ZnSe2O5 (Pbcn), F on O's site, site 4c at 0 0.43 0.25 / r2SCAN with HSE06 band edges / unpaired electrons (charge +1) 0.00 / unpaired electrons (charge 0) 1 / unpaired electrons (charge -1) 0.00
InSiO3 (P-31m, trigonal), N at the O position (N_O) / r2SCAN with HSE06 band edges / unpaired electrons (charge 0) 1 / unpaired electrons (charge -1) 0.00
Ca4Si2O7F2 (P21/c), interstitial O / r2SCAN with HSE06 band edges / unpaired electrons (charge +2) 0.00 / unpaired electrons (charge +1) 1 / unpaired electrons (charge 0) 0.00 / unpaired electrons (charge -2) 0.00
Mg2SiO4 (P-3m1, trigonal), Al at the Si position (Al_Si) / r2SCAN with HSE06 band edges (remark: further charges may be stable) / unpaired electrons (charge 0) 1 / unpaired electrons (charge -1) 0.00
Na2Ca3Si6O16 (P-1), N on O's site, site 2i at 0.28 0.02 0.54 / r2SCAN with HSE06 band edges / unpaired electrons (charge 0) 1 / unpaired electrons (charge -1) 0.00
BaAl4O7 (Pnma, orthorhombic), O interstitial (O_i) / r2SCAN with HSE06 band edges (remark: further charges may be stable) / unpaired electrons (charge +1) 1 / unpaired electrons (charge 0) 0.00 / unpaired electrons (charge -1) 1 / unpaired electrons (charge -2) 0.00
KBiS2 (R-3m, rhombohedral), S interstitial (S_i) / r2SCAN+rVV10 with HSE06 band edges (remark: further charges may be stable) / unpaired electrons (charge +4) 0.00 / unpaired electrons (charge +3) 1 / unpaired electrons (charge +2) 0.00 / unpaired electrons (charge 0) 0.00
Al4TiO8 (C2/m, monoclinic), Cl at the O position (Cl_O), atomic position 4i: 0.44, 0, 0.08 / r2SCAN with HSE06 band edges (remark: further charges may be stable) / unpaired electrons (charge +1) 0.00 / unpaired electrons (charge 0) 1